rev-vdW-DF2 predicts that the reaction 1/2 [Cu(iPr-amd)]2(g) + 3 Al(C2H5)3(g) → CuAl2(s) + Al(iPr-amd)(C2H5)2(g) + 7/2 C2H4(g) + 7/2 C2H6(g) (iPr-amd: N,N'-diisopropylacetamidinate) (remark: this method missed its lab check, putting depositions too far uphill) has an electronic contribution to the reaction energy of -2.15 eV, a Gibbs reaction energy at 200 °C, all gases at 1 bar each of -4.89 eV, a Gibbs reaction energy at 300 °C, all gases at 1 bar each of -5.43 eV and a Gibbs reaction energy at 400 °C, all gases at 1 bar each of -5.95 eV. r2SCAN+rVV10//rev-vdW-DF2 predicts that the reaction Co(iPr-amd)2(g) + 2 SiH3Cl(g) → CoSi2(s) + 4 CH3CCH(g) + 2 CH3CN(g) + 8 H2(g) + N2(g) + 2 HCl(g) (iPr-amd: N,N'-diisopropylacetamidinate) (remark: this method missed its lab check, putting depositions too far uphill) has an electronic contribution to the reaction energy of 14.27 eV, a Gibbs reaction energy at 200 °C, all gases at 1 bar each of 2.61 eV, a Gibbs reaction energy at 300 °C, all gases at 1 bar each of 0.59 eV and a Gibbs reaction energy at 400 °C, all gases at 1 bar each of -1.43 eV. RPBE//rev-vdW-DF2 predicts that the reaction W(CO)6(g) + 18 HCHO(g) → W(s) + 6 C2H6(g) + 12 CO2(g) (remark: this method missed its lab check, putting depositions too far uphill) has an electronic contribution to the reaction energy of -25.37 eV, a Gibbs reaction energy at 200 °C, all gases at 1 bar each of -21.64 eV, a Gibbs reaction energy at 300 °C, all gases at 1 bar each of -21.13 eV and a Gibbs reaction energy at 400 °C, all gases at 1 bar each of -20.61 eV.